We ran r2SCAN+D3(BJ) on WPtMo2S8 (P-6m2) (remark: without LO-TO splitting) and found that its ω$_{max}$(Γ) is 465 cm-1.
We ran HSE06 hybrid DFT on GeIrTi (P-6m2) (+1.5% axial strain along [0001] at fixed cross-section) (remark: without LO-TO splitting) and found that its ω$_{max}$(Γ) is 265 cm-1.
When Al$_5$N$_2$P$_3$ (R3m) (-2.4% axial strain along [11-20] at fixed cross-section) is calculated with DFT (PBEsol) (remark: without LO-TO splitting), the ω$_{max}$(Γ) is 700 cm-1.
We ran DFT (PBEsol) on SmTlSe2 (R-3m) (remark: without LO-TO splitting) and found that its ω$_{max}$(Γ) is 150 cm-1.
When CdGaInSe$_2$Te$_2$ (C2) (+2.4% axial strain along [001] at fixed cross-section) is calculated with r2SCAN meta-GGA (remark: without LO-TO splitting), the ω$_{max}$(Γ) is 234 cm-1.
When ordered Ba$_{0.75}$Ca$_{0.25}$O (Cmmm) is calculated with r2SCAN meta-GGA (remark: without LO-TO splitting), the ω$_{max}$(Γ) is 441 cm-1.
When AlIn$_5$N$_3$P$_3$ (P3m1) (shear strain of +5.4% between the [0001] and [1-100] directions) is calculated with r2SCAN meta-GGA (remark: without LO-TO splitting), the ω$_{max}$(Γ) is 698 cm-1.
When Pt$_2$SiTi$_3$ (P4/mmm) (constrained to the Ti$_3$Pt$_2$Ga lattice) is calculated with HSEsol (remark: without LO-TO splitting), the ω$_{max}$(Γ) is 344 cm-1.
When Ge$_7$SiSn$_4$ (P3m1) (-3% biaxial strain in (0001), no Poisson relaxation) is calculated with DFT (PBEsol) (remark: without LO-TO splitting), the ω$_{max}$(Γ) is 370 cm-1.
When Mg2LaAg (F-43m) is calculated with DFT-LDA (remark: without LO-TO splitting), the ω$_{max}$(Γ) is 226 cm-1.
When NaLaTi2O6 (R3) is calculated with HSE12s (remark: doubtful; without LO-TO splitting), the ω$_{max}$(Γ) is 878 cm-1.
We ran DFT (PBEsol) on PdCuSb2 (P-3m1) (remark: without LO-TO splitting) and found that its ω$_{max}$(Γ) is 222 cm-1.
When Au$_2$HgS$_4$Si (I-42m) is calculated with PET-OMat-S (machine-learned potential) (remark: without LO-TO splitting), the ω$_{max}$(Γ) is 454 cm-1.
When Ca3Al2O6 (I4/mmm) is calculated with r2SCAN+D3(BJ) (remark: without LO-TO splitting), the ω$_{max}$(Γ) is 787 cm-1.
We ran r2SCAN+D3(BJ) on BiGeSeTe$_2$ (C2) (+1% biaxial strain in (001), no Poisson relaxation) (remark: without LO-TO splitting) and found that its ω$_{max}$(Γ) is 300 cm-1.
When OSc$_6$Zn$_2$ (Fm-3m) is calculated with r2SCAN meta-GGA (remark: without LO-TO splitting), the ω$_{max}$(Γ) is 437 cm-1.
When B2 CoTi (Pm-3m) (shear strain of +6.75% between the [001] and [110] directions) is calculated with DFT (PBEsol) (remark: without LO-TO splitting), the ω$_{max}$(Γ) is 251 cm-1.
We ran GFN1-xTB (tight binding) on Ag$_2$I$_4$Te (I4/m) (+1.6% biaxial strain in (100), no Poisson relaxation) (remark: without LO-TO splitting) and found that its ω$_{max}$(Γ) is 170 cm-1.
When CdSnZn2Te4 (C2/m) (+2% biaxial strain in the (010) plane) is calculated with DFT (PBEsol) (remark: without LO-TO splitting), the ω$_{max}$(Γ) is 141 cm-1.
We ran DFT (PBEsol) on InOSc$_3$ (Pm-3m) (remark: without LO-TO splitting) and found that its ω$_{max}$(Γ) is 471 cm-1.
When LaBiCu2O2Te2 (P4mm) (on the lattice of LaYCu2O2Te2) is calculated with DFT (PBEsol) (remark: without LO-TO splitting), the ω$_{max}$(Γ) is 409 cm-1.
When WZr$_4$ (I4/m) is calculated with PET-OMat-S (machine-learned potential) (remark: without LO-TO splitting), the ω$_{max}$(Γ) is 179 cm-1.
When BaCdSr$_2$Te$_4$ (Cmmm) is calculated with BLYP (remark: without LO-TO splitting), the ω$_{max}$(Γ) is 132 cm-1.
When CaF2-type nickel disilicide (+1.5% (110) biaxial strain) is calculated with HISS (remark: without LO-TO splitting), the ω$_{max}$(Γ) is 352 cm-1.
When HgSeTe$_2$Zn$_2$ (Imm2) (uniaxially strained by -0.5% along [010]) is calculated with HISS (remark: without LO-TO splitting), the ω$_{max}$(Γ) is 202 cm-1.
When AlB2-type VB2 (P6/mmm) (+1.5% uniaxial strain along [0001]) is calculated with DFT-LDA (remark: without LO-TO splitting), the ω$_{max}$(Γ) is 969 cm-1.
We ran MACE-MPA-0 (machine-learned potential) on LiNaTe (P4/nmm) (remark: without LO-TO splitting) and found that its ω$_{max}$(Γ) is 338 cm-1.
When Sc3N2 (R-3m) is calculated with HISS (remark: without LO-TO splitting), the ω$_{max}$(Γ) is 560 cm-1.
We ran DFT (PBEsol) on AgGaGeSe4 (I-4) (-1.2% uniaxial strain along [100]) (remark: without LO-TO splitting) and found that its ω$_{max}$(Γ) is 274 cm-1.
We ran DFT (PBEsol) on K$_2$Li$_4$PSb (Pmm2) (remark: without LO-TO splitting) and found that its ω$_{max}$(Γ) is 450 cm-1.
We ran r2SCAN meta-GGA on AgI$_4$Li$_3$ (I-42m) (remark: without LO-TO splitting) and found that its ω$_{max}$(Γ) is 307 cm-1.
When LiIrTe2 (P63/mmc) is calculated with r2SCAN meta-GGA (remark: without LO-TO splitting), the ω$_{max}$(Γ) is 255 cm-1.